Simulation summary

With HSE06, we obtain for Hf on Zr's site next to La on Zr's site in monoclinic ZrO2 (P21/c) (charge 0, spin 1/2, about C1 symmetry, nucleus: Zr with 7 O at 2.03 to 2.33 Å, 3.9 Å from the atom with the most spin) (remark: a lower, rearranged state exists; the isotropic part is numerically unsure by about 3 MHz; the isotropic part lacks core polarization) a ⁹¹Zr hyperfine interaction tensor eigenvalue closest to zero of -1.56 MHz, a ⁹¹Zr hyperfine interaction tensor eigenvalue of second-largest magnitude of -1.63 MHz and an A(⁹¹Zr) principal value (largest in magnitude) of -12.0 MHz.
Calculations on an In atom (neighbours O at 2.05, 2.08, 2.12 and 2.33 Å; nearest metal In at 3.26 Å; 2.1 Å from the defect) with the most spin in its sphere at an O vacancy with one H 3.3 Å away (charge 0; as H on metal; the missing O was bonded to 3 In; the metals nearest to the vacant site are In at 1.6 Å, In at 2.1 Å, In at 2.4 Å, In at 3.1 Å and In at 3.8 Å) in amorphous form of In2O3 with r2SCAN (remark: not checked against measurements; a learned potential made the glass; this method's Ga and In couplings were 30 to 70% too small in two measured radicals; the isotropic part lacks core polarization; this form is never the stable one in HSE06) yield a ¹¹⁵In isotropic hyperfine coupling constant of 1600 MHz, a smallest-magnitude eigenvalue of the In-115 hyperfine matrix of 1539 MHz, an A_mid(¹¹⁵In) (hyperfine principal value of intermediate magnitude) of 1540 MHz and an A_max(¹¹⁵In) (hyperfine principal value of largest magnitude) of 1723 MHz.
Calculations on o-Hf0.5Zr0.5O2 (Pca2₁, polar) with 1.56% of O sites vacant and uncompensated (epitaxial constraint: polar phase (001), biaxial strain 0%, orientation of lowest energy for this phase, 1 SQS, Hf16Zr16O63) with r²SCAN+rVV10 yield a crystal volume per cation-sublattice site of 33.43 Å^3 and a mean biaxial stress (tension positive) of 0.0 GPa.
Calculations on W on Ga's site in zinc-blende GaAs (F-43m) (charge 0, spin 1/2, about D2d symmetry, nucleus: As with 1 W at 2.45 Å and 3 Ga at 2.47 Å, 2.45 Å from the atom with the most spin, mean of 4 alike) with PBEsol on HSE06 geometries (remark: the ground state is unsure) yield an eQV_zz/h at the ⁷⁵As nucleus of -69.2 MHz and a net spin within the atom's Voronoi cell of 0.012 electrons.
With HSE06, we obtain for the (Y_Zr + Va_O) complex in Hf1 O4 Zr1 (Pc, #7) (polar orthorhombic phase, Hf and Zr in alternate (001) planes, charge 0, spin 1/2, on the O site with 1 Hf and 2 Zr at a mean 2.11 Å, about C1 symmetry, nucleus: O with 2 Zr at 2.10 to 2.36 Å and 2 Hf at 2.17 to 2.20 Å, 2.2 Å from the atom with the most spin) (remark: the sign means little, as η is near 1) an oxygen-17 quadrupole coupling constant (QCC) of -0.85 MHz and an asymmetry parameter η of 0.92.
With r²SCAN+rVV10, we obtain for the Mn_Ti–V_O pair at a (100)-oriented 180° domain wall of tetragonal PbTiO3 (a and b fixed to SrTiO3, charge state 0, defect sites at (0.5, 0.5, 0.5) and (0.5, 0.5, 0) in the non-polar parent cell, 65 Å² of wall per defect) (remark: not checked against measurements; the defect partly reverses its neighbours; the wall slides freely from some places) a defect binding energy at the domain wall, where positive values favor binding of 0.043 eV.
Calculations on the recoil ejection of Cl from the surface of HCl-modified α-quartz SiO2(0001) (initially bare, siloxane-bridged, 0.7 HCl/nm²) (outermost Cl atom with 1 Cl-Si bond to the surface, recoil along the outward surface normal, 1.44 nm² cell, 0 K) with r²SCAN molecular dynamics (remark: not checked against measurements) yield a threshold recoil energy Eth of 5.99 eV and a threshold recoil energy normalized to the frozen-atom removal energy of 1.19.
Calculations on Cr on Ti's site in rutile TiO2 (P42/mnm) (net spin 1 μB at charge +1 and 2 μB at charge 0) with r2SCAN (remark: depends on the cell's size; such barriers missed their lab check, and real ones can be far lower) yield a classical activation energy for electron capture at charge +1, from the CC diagram of 0.22 eV.
With r²SCAN on r²SCAN+rVV10 geometries, we obtain for a surface Al atom (bonded to 3 N, and to O of the adsorbate; 1.8 Å below the adsorbate-free surface's top heavy atom) beside reacted acetic acid (split into C2H3O2 (on Al) and H (on O)) on AlN(0001), with OH on three in four of the top Al atoms and H2O on the rest (coverage 1.00 per nm²) (remark: the slab has an unscreened polarization field; the surface is metastable, as it has a lower form; other products may be lower) a ground-state QTAIM charge of Al of 2.43 e and a Bader charge on core-ionised Al, counting the hole's positive charge of 2.77 e.
Calculations on the reaction H* + H* → H2(g) (recombinative desorption) at two bonded surface atoms (Ga-H and N-H) on otherwise uncovered (110) surface of GaAs (1.35 nm² simulation cell) with r²SCAN+rVV10 (remark: not checked against measurements) yield a net reaction energy to the desorbed, separated products of 1.18 eV, a ΔEr to the adsorbed product state, prior to desorption of 1.10 eV and a desorption energy of the gaseous product of 0.09 eV.
Calculations on the reaction Ga(C2H5)3(g) → Ga(C2H5)2* + C2H5* (dissociative adsorption; Ga(C2H5)2 goes to the P atom and C2H5 to the In atom) at two bonded surface atoms (bare In and bare P) on clean InP(111)A-2×2 (1.80 nm² cell) with r²SCAN+rVV10 yield a Ga-P internuclear distance across the new bond in the optimized product structure of 2.43 Å and a C-In internuclear distance across the new bond in the optimized product structure of 2.19 Å.
Calculations on the band of the C-C stretch of CH bonded to two C and Ru (mixed with the bend of CH bonded to two C and Ru; the highest in wavenumber of 3 such; 2 modes per cell) at the reacting site before the step C5H5* → C5H4* + H* (earlier: Cp is adsorbed alone) on clean Ru(0001) surface (slab model with a cell area of 1.0 nm²) with r²SCAN+rVV10 (remark: such values missed their lab check in r2SCAN+rVV10) yield a harmonic vibrational frequency of the band's lowest mode of 1301 cm⁻¹ and a max. harmonic freq. in the band of 1306 cm⁻¹.
Calculations on the (O_Se + P_Se) complex in 2H-WSe2 (2H polytype, at the measured lattice, charge 0, C1 symmetry, local vibrational mode: the 2nd highest of 7) with PBEsol yield a wave number within the harmonic approximation of 490 cm⁻¹.
With DD-RSH-CAM, we obtain for Ga on Ge's site in Ge4SeS3 (P-1) (an ordered alloy, on the 2i site with 3 S neighbours at a mean 2.44 Å) (remark: a charge may not be stable; this method missed its lab check on levels) a zero-phonon energy for electron capture at a centre of charge 0 of 1.00 eV, a Franck-Condon shift dFC for capture of an electron by a center of charge 0 of 0.39 eV, a mean phonon energy Eph for capture of an electron by the 0 charge state of 26 meV, a lower bound on the HR factor for electron capture at charge 0 of 14.8, a classical nonradiative multiphonon (NMP) barrier for electron capture in charge state 0 of 0.24 eV and a PL band maximum ħω_max for radiative capture of a CBM electron in charge state 0 of 0.61 eV.
With HSE06 (relaxed in HSE06), we obtain for substitutional F at the O site in a-InGaZnO with In:Ga:Zn = 1:1:2 (O site originally coordinated by Ga (1.82 Å) and two Zn (1.96, 1.97 Å), EF at the CBM, referenced to ½F2 and ½O2) (remark: a learned potential made the glass; not checked against measurements; one site in one model; includes a lasting rearrangement of the glass) a ΔEf (charge -1) of 1.10 eV.
With LDA, we obtain for SrO:Be (rock salt, 2 Be_Sr in 16 f.u.) (single quasirandom atomic arrangement, relaxed to σij = 0) (remark: not checked against measurements) an energy ΔE relative to a phase-separated mixture of 0.875 SrO (B1) and 0.125 BeO (B4) of 208.6 meV per formula unit.
With LAK on r²SCAN geometries, we obtain for a Zn atom (bonded to 4 O; 3.92 Å from the defect) at interstitial H (charge +1; as a hydroxyl; nearest metals Zn at 2.3 Å, Zn at 2.3 Å, Zn at 2.5 Å, Zn at 2.6 Å and Zn at 2.6 Å) in gallium zinc oxide (amorphous, 1 Ga per 5 Zn) (remark: such values missed their lab check; a learned potential made the glass) a C_Q(⁶⁷Zn) of 26.7 MHz.
Calculations on a Ga atom (with a share of the trapped electrons; neighbours O at 1.90, 1.92 and 1.92 Å; nearest metal Ga at 2.60 Å; 2.77 Å from the defect) at an O vacancy holding one H (charge -1; as H on metal; the missing O was bonded to 1 In and 2 Ga; nearest metals Ga at 1.8 Å, Ga at 2.0 Å, In at 2.4 Å, Ga at 2.8 Å and In at 3.1 Å) in indium gallium oxide (amorphous, 2 In per 1 Ga) with r2SCAN (remark: such values missed their lab check; a learned potential made the glass; it may ionize in a larger cell; metals trap two of the electrons, and in HSE06 such forms are almost never as stable as charge +1; the sign means little, as η is near 1) yield a C_Q (e²qQ/h) of ⁷¹Ga of 16.0 MHz and an electric field gradient asymmetry parameter of 0.99.
Calculations on an O atom (bonded to 3 Ga; 3.24 Å from the defect) at an O vacancy holding one H (charge -1; as H on metal; the missing O was bonded to 3 Ga; nearest metals Ga at 1.9 Å, Ga at 1.9 Å, Ga at 2.0 Å, Ga at 2.6 Å and Ga at 3.2 Å) in amorphous Ga2O3 with HSE06 on r²SCAN geometries (remark: such values missed their lab check; a learned potential made the glass; metals trap two of the electrons) yield a ¹⁷O quadrupolar coupling constant C_Q of 5.93 MHz.
With transition-state theory on PBEsol with r²SCAN+rVV10's prefactor, we obtain for one adsorbed Mg atom on an Pt(111) substrate (remark: the same calculation in r2SCAN+rVV10 missed its lab check on barriers; only a scale, as the barrier is under 3 kT) a single-path hopping rate in the most favourable direction at 250 °C of 1.8e+11 s⁻¹ and a single-path hopping rate in the most favourable direction at 400 °C of 3.5e+11 s⁻¹.
With transition-state theory on r²SCAN+rVV10, we obtain for the reaction Ge-S + HBr → Ge-Br + H-S of one molecule with one Ge-S bond in amorphous GeS2 network (attack on Ge bonded to 4 S, cleaving one typical 2.21 Å bond to S that bridges 2 Ge at 98°) (remark: not checked against measurements; a learned potential made the glass; may be several orders of magnitude too high; leaves out any barrier to the bond's final parting; no tunnelling or back reaction) a log10 of the rate constant in s⁻¹ from the pre-reaction complex at 25 °C of 1.1 and a log₁₀ k_eff (effective rate per bond in s⁻¹, equilibrium with 1 bar gas, 25 °C) of -13.7.
With HSE06, we obtain for (Ca, Ta) co-doped monoclinic ZrO2 (P21/c) with 6.25% Ca and 12.5% Ta on the cation sites (σ = 0, single SQS configuration, Zr26Ta4Ca2O64) (remark: not checked against measurements) a one third of the trace of the optical dielectric tensor of 4.51.
With RPBE on r²SCAN geometries, we obtain for Fe on Hf's site in HfC (Fm-3m) (remark: not checked against measurements) a solution energy of Fe relative to bulk Fe and bulk Hf of 4.74 eV.
Calculations on the surface reaction WF6_ad → WF5_ad + F_ad on Si-terminated WSi2(112) (tetragonal phase) in the presence of 18.5 coadsorbed W per nm² (periodic surface cell of 1.24 square nanometres) with harmonic transition-state theory on rev-vdW-DF2 (remark: this method missed its lab check on clean surfaces' barriers; an adsorbed state may be short-lived; it may split as it lands; the layer is metastable; only an estimate, as no saddle converged; may be too fast, as any rise to the separated fragments isn't counted) yield a log10 k_fwd (s⁻¹) at 200 °C of 12.5, a log10 k_fwd (s⁻¹) at 300 °C of 12.5 and a log10 k_fwd (s⁻¹) at 400 °C of 12.6.
Calculations on the Zr-O bond scission of Zr(OSiH3)2(OH)-OSiH3 by water in aqueous solution, as a cluster model of Zr silicate (pure-water hydrolysis, 3 explicit water molecules added) with r²SCAN-D4/SMD//B3LYP-D4 (remark: this method missed its lab check; the metal has fewer neighbors than in many solids, so may react far more easily than its film; the metal may hold too few waters; ωB97M-V's barriers on metals are below measured ones; forms with a further bridge, which can be much lower, were left out) yield a free energy of activation ΔG_act (25 °C, max. rise from reactants or any prior minimum) of 48.5 kJ mol⁻¹ and a log10 of the Eyring rate constant per bond (s⁻¹) in pure water at 25 °C of 4.3.
With PBEsol ΔSCF on r²SCAN+rVV10 geometries, we obtain for a C atom (in CH3Ga; bonded to 3 H and Ga) of the adsorbed product of the step O-H* + O-GaMe2* → (O)2GaMe* + CH4 (earlier: GaMe3 binds at O-H and loses Me as CH4) on hydroxylated rutile SnO2(110) with terminal OH groups at 4.7 per nm² and bridging OH groups at 4.7 per nm² (surface coverage 0.78 nm⁻²) (remark: its lab check passed, but had no case like this; the product may have lower forms) a C 1s BE (vs. E_vac of the adsorbate-free surface, one-point calibration to experiment) of 289.13 eV.
Calculations on perovskite BaZrO3 with 2 Y substituting for Ba and 1 Ba vacancy per 8 formula units (stress-free Pmm2 phase, lowest-energy configuration sampled) with DD-PBE0 on r²SCAN+rVV10 geometries (remark: not checked against measurements) yield a theoretical VBM–CBM gap of 5.4 eV.
Calculations on Si–O bond cleavage in Si(OSiH3)(OH)2-OSiH3 (a cluster model of SiO2) by H3PO4 in aqueous solution (4 extra explicit H2O, [etchant] = 1 M, associative pathway) with ωB97M-V/SMD//B3LYP-D4 (remark: this method missed its lab check; in ωB97M-V/SMD it lies below a neighboring minimum, so is no barrier from that side) yield a ΔG of TS2 vs. separated reactants (H transfer, 25 °C) of 67.7 kJ mol⁻¹ and a Gibbs free energy of TS3 (Si-O bond cleavage) relative to the separated reactants at 25 °C of 66.9 kJ mol⁻¹.
With r²SCAN molecular dynamics, we obtain for the recoil ejection of F from the surface of F-modified Ge(100) (4.7 F atoms/nm² added to the clean p(2×2) buckled-dimer surface) (1.28 nm² slab at 0 K, outermost F with 1 bond to substrate Ge, launched at 5.18 eV along the outward normal, single run) an increase in potential energy at t = 7.81 fs of 1.39 eV, an increase in potential energy at t = 17.49 fs of 2.86 eV, an increase in potential energy at t = 30.19 fs of 3.68 eV, an increase in potential energy at t = 43.3 fs of 4.07 eV and an increase in potential energy at t = 61.89 fs of 4.34 eV.
Calculations on an O atom (bonded to 2 In, 1 Ga and 1 Zn; to 3 In and 1 Ga without the defect; 2.61 Å from the defect) at an O vacancy with one H 6.8 Å away (charge +1; as H on metal; the missing O was bonded to 2 In, 1 Ga and 1 Zn; the metals nearest to the vacant site are Zn at 1.9 Å, In at 1.9 Å, Ga at 2.3 Å, In at 2.5 Å and In at 3.4 Å) in amorphous In-Ga-Zn oxide (In:Ga:Zn = 3:2:1) with r2SCAN (remark: not checked against measurements; a learned potential made the glass; includes a lasting rearrangement of the glass; without the cell's charged background, about 0.2 eV higher per unit of positive charge; with the core hole its sign may differ) yield an initial-state O 1s core-level shift (CLS) from the mean O binding energy in the defect-free film of -0.27 eV and an initial-state ΔBE(O 1s) vs. the same atom without the defect of -0.20 eV.
Calculations on NbN (Fm-3m) (under a constant hydrostatic pressure of 8 GPa, in tension along [111], other stresses relaxed, stress and strain counted from the hydrostatic state) with r2SCAN (remark: in r2SCAN the structure is unstable, or nearly so, even before it's strained) yield a [1-10] lateral strain at a longitudinal tensile strain of 40% of -9.0 %, a [1-10] lateral strain at a longitudinal tensile strain of 42.5% of -9.1 %, a [1-10] lateral strain at a longitudinal tensile strain of 45% of -9.3 %, a [1-10] lateral strain at a longitudinal tensile strain of 47.5% of -9.4 %, a [1-10] lateral strain at a longitudinal tensile strain of 50% of -9.6 % and a [1-10] lateral strain at a longitudinal tensile strain of 52.5% of -9.8 %.
Calculations on MoF6/Al(111), clean surface (coverage 0.91 per nm², reacted: split into MoF4 (on Al) and 2 × F (on Al), 2 Mo-F bonds opened) with vdW-DF2 (remark: the same calculation in r2SCAN+rVV10 missed its lab check; the product may have another structure in this method; other products may be lower) yield an E_ads for reactive adsorption from the gas phase (negative if exothermic) of -4.98 eV.